Cs₂SiH₆ (P-3m1, no. 164) was studied in PET-MAD-S 1.6 (machine-learned potential) (remark: doubtful: it relaxed to a cell whose proportions differ from the given one's by over 8%), where its lowest zone-centre optic mode frequency (negative when imaginary) equals 64.98 cm⁻¹.
The neutral point defect V_Ga (14-fold site) in ScRh₄Ga₃ (R-3m, no. 166) (32 atoms per supercell) was studied in HSE06, where its electronic DOS in a window of about ±0.4 eV centered on the Fermi energy equals 0.169 states/eV per atom.
Within PBEsol, Ga substituting for Si in CaLa2Si2 (P4/mbm) (1 in 12) is found to have an energy of substitution of 0.58 eV.
The (010) surface of MgCdSeTe (Cc) (17.6 Å film) was studied in TM (remark: doubtful: it includes the strain energy of another functional's geometry), where its surface energy σ equals 0.38 J/m².